Simulation summary

Compound, Case, Method, Remark, Energy relative to the polar Pca21 film [meV per formula unit]
La-doped tetragonal (P42/nmc) HfO₂ with La on 6.25% of cation sites and compensating vacancies on 1.56% of O sites, "clamped to the polar phase's (001) plane at -1% biaxial strain, in its own lowest orientation, one quasi-random Hf30La2O63 cell", HSE06 on r²SCAN+rVV10 geometries, "the same calculation in r2SCAN+rVV10 missed its lab check; the tetragonal cell is distorted, and is tetragonal only on average", 24.5
In-substituted m-phase HfO₂ (P21/c) with an In cation fraction of 6.25% and a compensating O-vacancy fraction of 1.56%, "clamped to the polar phase's (111) plane at 0% biaxial strain, in its own lowest orientation, one quasi-random Hf30In2O63 cell", HSE06 on r²SCAN+rVV10 geometries, not checked against measurements; the monoclinic phase is strongly distorted, 4.3
antipolar orthorhombic (Pbca) HfO2 with Sc on 6.25% of the cation sites and compensating vacancies on 1.56% of the O sites, "clamped to the polar phase's (111) plane at +1% biaxial strain, in its own lowest orientation, one quasi-random Hf30Sc2O63 cell", HSE06 on r²SCAN+rVV10 geometries, not checked against measurements, -3.9
polar o-Hf₀.₅Zr₀.₅O₂ with 12.5% of the cations replaced by Ce, "clamped to the polar phase's (111) plane at -2% biaxial strain, in its own lowest orientation, one quasi-random Hf14Zr14Ce4O64 cell", HSE06 on r²SCAN+rVV10 geometries, not checked against measurements, -0.4
Sc-doped tetragonal (P42/nmc) ZrO₂ with Sc on 12.5% of cation sites and compensating vacancies on 3.12% of O sites, "clamped to the polar phase's (001) plane at -2% biaxial strain, in its own lowest orientation, one quasi-random Zr28Sc4O62 cell", PBEsol, the same calculation in r2SCAN+rVV10 missed its lab check; the polar phase is strongly distorted, -25.7
polar o-HfO₂ with 12.5% of the cations replaced by Ce, "clamped to the polar phase's (111) plane at -2% biaxial strain, in its own lowest orientation, one quasi-random Hf28Ce4O64 cell", HSE06 on r²SCAN+rVV10 geometries, not checked against measurements, -0.5
antipolar orthorhombic (Pbca) Hf0.5Zr0.5O2 with Er on 6.25% of the cation sites and compensating vacancies on 1.56% of the O sites, "clamped to the polar phase's (001) plane at +2% biaxial strain, in its own lowest orientation, one quasi-random Hf15Zr15Er2O63 cell", r²SCAN+rVV10, not checked against measurements, -23.1
monoclinic (P21/c) HfO2 with Er on 6.25% of the cation sites and compensating vacancies on 1.56% of the O sites, "clamped to the polar phase's (111) plane at 0% biaxial strain, in its own lowest orientation, one quasi-random Hf30Er2O63 cell", PBEsol, not checked against measurements; the monoclinic phase is strongly distorted, 33.1
ZrO₂ in the antipolar Pbca structure with a cation-site Ce doping level of 12.5%, "clamped to the polar phase's (111) plane at +2% biaxial strain, in its own lowest orientation, one quasi-random Zr28Ce4O64 cell", HSE06 on r²SCAN+rVV10 geometries, not checked against measurements, 16.1
"orthorhombic antipolar Hf₀.₅Zr₀.₅O₂ (space group No. 61, Pbca) containing strontium on 3.12% of its cation sites and charge-balancing oxygen vacancies on 1.56% of its O sites", "clamped to the polar phase's (111) plane at -1% biaxial strain, in its own lowest orientation, one quasi-random Zr16Hf15SrO63 cell", r²SCAN+rVV10, not checked against measurements, -20.2
polar Pca2₁ phase of HfO₂ with 12.5 cat.% Al and compensating vacancies on 3.12% of O sites, "clamped to the polar phase's (111) plane at 0% biaxial strain, in its own lowest orientation, one quasi-random Hf28Al4O62 cell", PBEsol, not checked against measurements; a more distorted form of the stress-free polar phase is lower, 0.0
"vacancy-compensated N-doped ZrO₂ (monoclinic, P21/c) with 3.12% N on anion sites and 1.56% vacancies on O sites", "clamped to the polar phase's (001) plane at -2% biaxial strain, in its own lowest orientation, Zr32O61N2 cell", HSE06 on r²SCAN+rVV10 geometries, not checked against measurements, -53.0
tetragonal ZrO₂ (P42/nmc), "clamped to the polar phase's (101) plane at -1% biaxial strain, in its own lowest orientation", HSE06 on r²SCAN+rVV10 geometries, the same calculation in r2SCAN+rVV10 missed its lab check, 31.9
tetragonal (P42/nmc) Hf0.5Zr0.5O2 with Ga on 12.5% of the cation sites and compensating vacancies on 3.12% of the O sites, "clamped to the polar phase's (001) plane at +2% biaxial strain, in its own lowest orientation, one quasi-random Hf14Zr14Ga4O62 cell", r²SCAN+rVV10, "this method missed its lab check; the polar phase is strongly distorted; the tetragonal cell is distorted, and is tetragonal only on average", -12.1
polar Pca2₁ phase of Hf₀.₅Zr₀.₅O₂ with 12.5 cat.% Gd and compensating vacancies on 3.12% of O sites, "clamped to the polar phase's (111) plane at -2% biaxial strain, in its own lowest orientation, one quasi-random Hf14Zr14Gd4O62 cell", LDA, not checked against measurements, -0.3
"orthorhombic antipolar HfO₂ (space group No. 61, Pbca) containing barium on 6.25% of its cation sites and charge-balancing oxygen vacancies on 3.12% of its O sites", "clamped to the polar phase's (001) plane at -2% biaxial strain, in its own lowest orientation, one quasi-random Hf30Ba2O62 cell", HSE06 on r²SCAN+rVV10 geometries, not checked against measurements, -62.1
antipolar Pbca-ZrO₂ with 6.25% of the host cations replaced by lanthanum and 6.25% by niobium, "clamped to the polar phase's (001) plane at 0% biaxial strain, in its own lowest orientation, one quasi-random Zr28La2Nb2O64 cell", HSE06 on r²SCAN+rVV10 geometries, not checked against measurements, -2.6
non-polar orthorhombic (Pbcn) HfO2 with Y on 6.25% of the cation sites and compensating vacancies on 1.56% of the O sites, "clamped to the polar phase's (111) plane at +3% biaxial strain, in its own lowest orientation, one quasi-random Hf30Y2O63 cell", r²SCAN, not checked against measurements, 15.7
polar Pca2₁ phase of Hf₀.₅Zr₀.₅O₂ with 12.5 cat.% Sc and compensating vacancies on 3.12% of O sites, "clamped to the polar phase's (111) plane at 0% biaxial strain, in its own lowest orientation, one quasi-random Hf14Zr14Sc4O62 cell", r²SCAN+rVV10, not checked against measurements, 0.0
Y-doped tetragonal (P42/nmc) Hf₀.₅Zr₀.₅O₂ with Y on 12.5% of cation sites and compensating vacancies on 3.12% of O sites, "clamped to the polar phase's (001) plane at -2% biaxial strain, in its own lowest orientation, one quasi-random Hf14Zr14Y4O62 cell", r²SCAN, the same calculation in r2SCAN+rVV10 missed its lab check, -17.5
HfO₂ in the antipolar Pbca structure with a cation-site Sn doping level of 6.25%, "clamped to the polar phase's (001) plane at +2% biaxial strain, in its own lowest orientation, one quasi-random Hf30Sn2O64 cell", r²SCAN, not checked against measurements, -10.7
polar o-HfO₂ with 6.25% of the cations replaced by Ce, "clamped to the polar phase's (001) plane at +1% biaxial strain, in its own lowest orientation, one quasi-random Hf30Ce2O64 cell", LDA, not checked against measurements, -4.3
"orthorhombic antipolar ZrO₂ (space group No. 61, Pbca) containing indium on 6.25% of its cation sites and charge-balancing oxygen vacancies on 1.56% of its O sites", "clamped to the polar phase's (111) plane at 0% biaxial strain, in its own lowest orientation, one quasi-random Zr30In2O63 cell", LDA, not checked against measurements, -10.4
"orthorhombic antipolar ZrO₂ (space group No. 61, Pbca) containing erbium on 6.25% of its cation sites and charge-balancing oxygen vacancies on 1.56% of its O sites", "clamped to the polar phase's (001) plane at 0% biaxial strain, in its own lowest orientation, one quasi-random Zr30Er2O63 cell", r²SCAN, not checked against measurements, -3.7
"orthorhombic antipolar Hf₀.₅Zr₀.₅O₂ (space group No. 61, Pbca) containing lanthanum on 12.5% of its cation sites and charge-balancing oxygen vacancies on 3.12% of its O sites", "clamped to the polar phase's (111) plane at 0% biaxial strain, in its own lowest orientation, one quasi-random Hf14Zr14La4O62 cell", PBEsol, not checked against measurements, 0.6
antipolar orthorhombic (Pbca) ZrO2 with Ga on 6.25% of the cation sites and compensating vacancies on 1.56% of the O sites, "clamped to the polar phase's (001) plane at +2% biaxial strain, in its own lowest orientation, one quasi-random Zr30Ga2O63 cell", LDA, not checked against measurements, -4.0
Sr-substituted m-phase HfO₂ (P21/c) with a Sr cation fraction of 6.25% and a compensating O-vacancy fraction of 3.12%, "clamped to the polar phase's (001) plane at 0% biaxial strain, in its own lowest orientation, one quasi-random Hf30Sr2O62 cell", r²SCAN+rVV10, not checked against measurements, 6.3
"nitrogen-doped polar orthorhombic Hf₀.₅Zr₀.₅O₂ (space group Pca2_1), N on 3.12% of anion sites, compensating V_O on 1.56% of O sites", "clamped to the polar phase's (111) plane at -2% biaxial strain, in its own lowest orientation, one quasi-random Hf16Zr16O61N2 cell", r²SCAN, not checked against measurements, 0.0
Lu-substituted m-phase HfO₂ (P21/c) with a Lu cation fraction of 6.25% and a compensating O-vacancy fraction of 1.56%, "clamped to the polar phase's (001) plane at -2% biaxial strain, in its own lowest orientation, one quasi-random Hf30Lu2O63 cell", r²SCAN, not checked against measurements, -42.9
polar orthorhombic (Pca21) Hf0.5Zr0.5O2, "clamped to the polar phase's (011) plane at +3% biaxial strain, in its own lowest orientation, one quasi-random Hf16Zr16O64 cell", LDA, not checked against measurements, 0.0
"orthorhombic antipolar ZrO₂ (space group No. 61, Pbca) containing lanthanum on 6.25% of its cation sites and charge-balancing oxygen vacancies on 1.56% of its O sites", "clamped to the polar phase's (001) plane at +1% biaxial strain, in its own lowest orientation, one quasi-random Zr30La2O63 cell", HSE06 on r²SCAN+rVV10 geometries, not checked against measurements, -1.2
Ca-doped tetragonal (P42/nmc) HfO₂ with Ca on 6.25% of cation sites and compensating vacancies on 3.12% of O sites, "clamped to the polar phase's (111) plane at +2% biaxial strain, in its own lowest orientation, one quasi-random Hf30Ca2O62 cell", r²SCAN+rVV10, "this method missed its lab check; the tetragonal cell is distorted, and is tetragonal only on average", -17.4